{"compound": "GeMgSb2", "space_group": "No. 122", "method": "hybrid DFT (HSE06)", "enthalpy of formation [eV per atom]": -0.14}
{"compound": "AgAlMg4", "space_group": "No. 97", "method": "DFT-PBEsol", "enthalpy of formation [eV per atom]": -0.08}
{"compound": "CsGe2KPd", "space_group": "No. 187", "method": "MS2", "enthalpy of formation [eV per atom]": 0.01}
{"compound": "IrCu3", "space_group": "Pmmm", "method": "DFT (LDA)", "enthalpy of formation [eV per atom]": 0.15}
{"compound": "CuTi3", "space_group": "No. 223", "method": "DFT (LDA)", "enthalpy of formation [eV per atom]": -0.09}
{"compound": "AlAsLaP", "space_group": "No. 160", "method": "DFT (r2SCAN)", "enthalpy of formation [eV per atom]": -0.85}
{"compound": "MgAlNS", "space_group": "P4/mmm", "method": "LAK", "enthalpy of formation [eV per atom]": -0.70}
{"compound": "LaSb2Sc2Y", "space_group": "No. 74", "method": "BEEF-vdW", "enthalpy of formation [eV per atom]": -0.83}